First-principles data

Ni<sub>3</sub>GaAs<sub>3</sub> (space group P3m1) by r²SCAN+rVV10 -> V/N 15 A^3/atom
Hf<sub>5</sub>Ti<sub>2</sub>B<sub>2</sub> (space group P2<sub>1</sub>/m) by r2SCAN -> formation energy from the elements -0.4 eV/atom
YNbCo (space group P4/mmm) by r2SCAN -> net magnetic moment μ 0.0 μ_B/atom
Be<sub>3</sub>Sb<sub>2</sub>P<sub>4</sub> (space group P2<sub>1</sub>/m) by r²SCAN+rVV10 -> net magnetic moment μ 0.0 μ_B/atom
Ca<sub>2</sub>CrOsO<sub>6</sub> (space group P2<sub>1</sub>/c) by r2SCAN -> calculated minimum vertical gap between the valence and conduction bands 1.18 eV
NbW2CoB3 (space group Cmcm), (170) surface by r2SCAN -> E<sub>vac</sub> − E<sub>F</sub> 4.4 eV
ScMoSbO<sub>6</sub> (space group Pc) by r²SCAN+rVV10 -> formation energy from the elements -2.4 eV/atom
Rb<sub>6</sub>Co<sub>2</sub>O<sub>7</sub> (space group P2<sub>1</sub>/c) by r2SCAN -> net magnetic moment μ 0.0 μ_B/atom
Rb<sub>7</sub>Li<sub>5</sub>Cd<sub>3</sub>Mn<sub>2</sub>Fe<sub>2</sub>Se<sub>14</sub> (space group Cm) by r²SCAN+rVV10 -> ρ 4.42 g cm⁻³, energy relative to competing phases 27 meV/atom, E<sub>coh</sub> per atom 3.34 eV/atom
Ga<sub>4</sub>Si (space group I-4) by r2SCAN -> ρ 5.39 g cm⁻³, energy relative to competing phases 275 meV/atom, E<sub>coh</sub> per atom 2.93 eV/atom, Fermi-level density of states 0.42 per eV per atom
Y<sub>2</sub>HfSi (space group Pbcm) by r2SCAN -> formation energy from the elements -0.5 eV/atom
ScNi<sub>3</sub>H (space group P6<sub>3</sub>/mmc) by r2SCAN -> V/N 10 A^3/atom